InGaNSb (space group P3m1), (11-20) slab, 7.7 Å slab / PBEsol / EA: 4.37 eV
InGaZnO4 (space group R3m), (11-20) surface, 6.6 Å film / PBEsol / surface energy: 1.09 J m⁻²
YScAl2O6 (space group R3) / PBEsol (remark: doubtful) / mh* (harmonic average over directions): 1.786 m0
Cr3Se4 (space group C2/m), (001) slab, 11.2 Å slab / r²SCAN / DOS within ~0.2 eV of EF: 0.253 states/eV per atom / spin polarisation in the vicinity of the Fermi level: 99.51 % / maximum spin magnetic moment on a single atom: 3.655 Bohr magnetons
Al2NP (space group R3m), (11-20) slab, 10.3 Å slab / rSCAN / IP: 5.14 eV
W2MoC3 (space group P-6m2) / PBE / DOS within ~0.4 eV of EF: 0.182 states/eV per atom
Fe2Co (space group Fmmm) / PBEsol / total magnetic moment per atom: 2.23 μ_B/atom
δ′-NbN (space group P63/mmc), neutral N interstitial, 36-atom cell, Nb-rich / PET-MAD-S 1.6 (machine-learned potential) / energy of formation: 7.08 eV